[r2SCAN+rVV10] a-SiO₂ with 4.1 OH/nm², etch step (*O)2SiF2 + HCl(g) → (*O)SiClF2 + *OH (HCl breaking the Si-O back bond; once the site has reacted with 1 HF), at a site where one Si atom starts bonded to F at 1.57, F at 1.58, O at 1.59, O at 1.61 Å, 1.45 nm² cell (remark: not checked against measurements; one patch of a glass that a learned potential made; one site of one small amorphous model; the surface is metastable, as it has a lower form): adsorption energy before reaction (negative if bound) = -0.42 eV, reaction energy with the separated reactants as the zero of energy = -0.03 eV, lowest reaction energy found among the sites, separated reactants to product = -0.13 eV
[ωB97M-V//r2SCAN+rVV10] Br-covered Si(001)-2×1, reaction H2(g) + Br* → H* + HBr(g) (exchange with a surface group; the two bonds swap partners) at a surface Si atom, 2.36 nm² cell (remark: not checked against measurements): adsorption energy before reaction (negative if bound) = -0.04 eV, reaction energy ΔE, separated reactants → separated products = 0.76 eV, reaction energy to the adsorbed product state, referenced to the separated reactants, before desorption = 0.61 eV, energy of desorption of the gaseous product = 0.15 eV
[rev-vdW-DF2//r2SCAN+rVV10] Cl-covered Si(001)-2×1, reaction GeCl2(g) + Cl* → GeCl3* (insertion in a surface bond) at a surface Ge atom next to Ge, 2.36 nm² cell (remark: not checked against measurements): adsorption energy before reaction (negative if bound) = -0.34 eV, reaction energy with the separated reactants as the zero of energy, to the product = -0.37 eV
[HSE06-D3(BJ)//r2SCAN+rVV10] otherwise hydrogen-terminated Ge(110) surface, reaction H2Se(g) → SeH* + H* (dissociative adsorption) at two bonded surface atoms (bare Ge and bare Ge), 1.36 nm² cell (remark: not checked against measurements): adsorption energy before reaction (negative if bound) = -0.86 eV, reaction energy with the separated reactants as the zero of energy, to the product = -2.16 eV